First-principles data

When blue gold (AuIn2) is calculated with r2SCAN, the bulk modulus is 67 GPa.
When SrAl2SnO6 [R3] is calculated with SevenNet-l3i5 (machine-learned potential), the bulk modulus is 141 GPa.
When Cs2AgPbF6 [Fm-3m, #225] is calculated with PBEsol, the bulk modulus is 53 GPa.
When NaSbN2 [R-3m, #166] is calculated with PET-OMAD-S (machine-learned potential), the bulk modulus is 104 GPa.
When CdGeP2 chalcopyrite is calculated with PBEsol, the bulk modulus is 73 GPa.
We ran PBEsol on Cs2LiIrCl6 [Fm-3m] and found that its bulk modulus is 25 GPa.
When Y2Mn4Sn3Si [Amm2, #38] is calculated with PBEsol (remark: not the ground state), the bulk modulus is 105 GPa.
When AlIn3O4F4 [P3m1, #156] is calculated with HSE06, the bulk modulus is 123 GPa.
When ScInC [R-3m, #166] is calculated with PBEsol, the bulk modulus is 83 GPa.
When MoAu3 [R-3m, #166] is calculated with PBEsol, the bulk modulus is 199 GPa.
We ran Stillinger-Weber (force field) on Cd2Hg2ZnS5 [I-4m2, #119] and found that its bulk modulus is 69 GPa.
When PdFeOTe [P4/nmm, #129] is calculated with PBEsol, the bulk modulus is 114 GPa.
We ran r2SCAN on LuMn2Sb2 [P-3m1, #164] and found that its bulk modulus is 64 GPa.
We ran r2SCAN on Cu3Sn4 [C2/m, #12] and found that its bulk modulus is 81 GPa.
When Sc4FeRu3 [Im-3m, #229] is calculated with r2SCAN, the bulk modulus is 147 GPa.
We ran HSE06 on Ta2WCo [Fm-3m, #225] and found that its bulk modulus is 223 GPa.
We ran PBEsol on MgLaIrGe2 [I-4m2] and found that its bulk modulus is 110 GPa.
When SrAl2S4 [I422, #97] is calculated with PBEsol, the bulk modulus is 40 GPa.
When Mg3Zn4O7 [R3m] is calculated with MACE-MPA-0 (machine-learned potential), the bulk modulus is 124 GPa.
We ran PBEsol on Lu2BiAsO8 [C2] and found that its bulk modulus is 153 GPa.
When Zr5Zn [P4/mmm] is calculated with PET-MAD-S 1.6 (machine-learned potential), the bulk modulus is 80 GPa.
We ran MACE-MPA-0 (machine-learned potential) on FeAu7 [Fm-3m, #225] (remark: not the ground state) and found that its bulk modulus is 124 GPa.
We ran SevenNet-l3i5 (machine-learned potential) on ScHfTi2C4 [P2/m, #10] and found that its bulk modulus is 218 GPa.
When TiPdGe [P6_3/mmc, #194] is calculated with PBEsol, the bulk modulus is 164 GPa.